With DFT-PBEsol, we obtain for Li2TaNbO6 (space group R-3) (+2% uniaxial strain along [1-100], other dimensions held) an avg. NN distance r$_{NN}$ of 1.991 Å, a distance from tantalum to the closest atom in its first coordination shell of 1.984 Å and a longest Ta–neighbour distance in the first coordination sphere of 1.996 Å.
Calculations on V$_{2}$NbN$_{3}$ (space group P$\bar{6}$m2) with LAK (remark: doubtful) yield a density of electronic states g(E) within roughly 0.2 eV on either side of the Fermi level of 0.096 states/eV per atom.
With DFT-PBEsol, we obtain for Fe$_{2}$Ni$_{5}$ (space group C2/m) (+4.5% (001) biaxial strain, out-of-plane dimension fixed) an avg. NN distance r$_{NN}$ of 2.488 Å, a distance from nickel to the closest atom in its first coordination shell of 2.460 Å and a longest Ni–neighbour distance in the first coordination sphere of 2.579 Å.
Calculations on Ga$_{2}$CO (space group P$\bar{6}$m2) with MACE-MPA-0 (machine-learned potential) yield a K$_{0}$ of 163 GPa.
With DFT-PBEsol, we obtain for V3Zn (space group Pmm2) a density of electronic states g(E) within roughly 0.2 eV on either side of the Fermi level of 1.199 states/eV per atom.
With DFT (LDA), we obtain for CSn$_{2}$ (space group Imma) (remark: doubtful) a density of electronic states g(E) within roughly 0.2 eV on either side of the Fermi level of 0.387 states/eV per atom.
Calculations on ScGaN2 (space group Pmmn) with DFT-PBE yield a ρ of 5.542 g cm⁻³, an avg. NN distance r$_{NN}$ of 2.154 Å, a unit-cell parameter a of 3.114 Å, a length of lattice vector b of 4.490 Å, a unit-cell edge length c of 6.115 Å and an average distance from the Ga site to its 6 nearest neighbors of 2.179 Å.
With MACE-MPA-0 (machine-learned potential), we obtain for CuCdZn$_{2}$O$_{4}$ (space group Pm) an E$_{form}$ of -1.16 eV per atom.
Calculations on ZrTa$_{2}$Mo$_{3}$C$_{6}$ (space group P2/m) (under biaxial strain of +0.8% in the (001) plane) with PET-MAD-S 1.6 (machine-learned potential) yield a ΔE vs. the undeformed cell of 1.532 meV per atom and an average in-plane stress (σ$_{xx}$ + σ$_{yy}$)/2 (tensile > 0) of 2.890 GPa.
Calculations on zinc-blende TaC (shear strain of +2.25% between the [001] and [110] directions) with DFT-PBEsol (remark: without LO-TO splitting) yield a highest optical phonon frequency at Γ of 637 cm⁻¹.
Calculations on Mn$_{3}$FeNi$_{12}$ (space group P4/mmm) (under biaxial strain of +4.5% in the (001) plane) with DFT (LDA) yield a magnetic moment of 1.07 μB per atom.
Calculations on K$_{5}$AgS$_{3}$ (space group P$\bar{6}$2m) (+3% (0001) biaxial strain, out-of-plane dimension fixed) with DFT-PBEsol (remark: doubtful) yield a mean high-frequency relative permittivity of 4.021 and a directionally averaged long-wavelength refractive index of 2.005.
Calculations on GeSc4Te7 (space group P-3m1) (+0.8% biaxial strain in the (0001) plane) with LAK yield a m$_{e}$* of 0.69 mₑ.
Calculations on La$_{2}$YScO$_{6}$ (space group Pm) with B3LYP yield a computed smallest valence-to-conduction band gap at the same k-point of 5.330 eV.
Calculations on cubic CsGeI$_{3}$ with PBE+D3 yield a hole effective mass (harmonic mean over directions) of 0.035 mₑ.
With SevenNet-0 (machine-learned potential), we obtain for ZnTaO3 (space group Pm-3m) (remark: without LO-TO splitting) a highest optical phonon frequency at Γ of 508 cm⁻¹.
Calculations on ordered Rb$_{1.5}$Li$_{0.5}$O (space group Pn$\bar{3}$m) with DFT-PBEsol yield a hole effective mass (harmonic mean over directions) of 2.931 mₑ.
Calculations on ordered ZnSn$_{0.5}$Ge$_{0.5}$O$_{3}$ (space group R3) with DFT-PBE yield a K$_{0}$ of 179 GPa.
Calculations on Pb$_{2}$CdBr$_{6}$ (space group P3m1) with PBE0@PBE yield a computed electronic band gap of 3.85 eV.
With SevenNet-0 (machine-learned potential), we obtain for BiSc$_{2}$InN$_{4}$ (space group P4/mmm) an E$_{form}$ of -0.58 eV per atom.
With rev-vdW-DF2, we obtain for TiMoSSe3 (space group P3m1) an average volume per atom of 20.4 Å^3/atom.
Calculations on YCo$_{4}$Ni (space group P$\bar{6}$m2) with MACE-MPA-0 (machine-learned potential) yield an average volume per atom of 13.8 Å^3/atom.
With DFT-PBE, we obtain for Co$_{7}$Hg$_{5}$C$_{3}$ (space group Pmma) an E$_{form}$ of 0.44 eV per atom.
With DFT-PBEsol, we obtain for K3RbNa4Se4 (space group P-43m) a ρ of 2.614 g cm⁻³, an avg. NN distance r$_{NN}$ of 3.139 Å, a unit-cell parameter a of 7.293 Å and an average distance from the Se site to its 8 nearest neighbors of 3.158 Å.